Crystal  Space group  Functional  Mean energy for a set of vacant lattice sites [eV]
MnCo  Pm3̄m, cubic  r2SCAN+rVV10  2.50
DyCd₃  Cmcm, orthorhombic  r2SCAN meta-GGA  1.14
Pr5Si4  P41212  r2SCAN meta-GGA  1.14
Pt₂GaSb  P6̄m2, hexagonal  r2SCAN meta-GGA  1.04